DFT results

Compound  System  Theory  Remark  IR intensity per cell with the field normal to the surface [km/mol]
hydroxylated (101) face of α-cristobalite SiO2 with 4.9 OH nm⁻² present as single silanols  band of the symmetric C-H stretch of CH3 bonded to Al (2 modes per cell) at the reacting site after the step Hf-O-H* + AlMe3 → Hf-O-AlMe2* + CH4 (earlier: HfCl4 binds at O-H and loses Cl as HCl, then H2O replaces the grafted group's Cl with OH, releasing HCl (three times)), 1.6 nm² cell  PBEsol  not checked against measurements; the product may have lower forms  9.3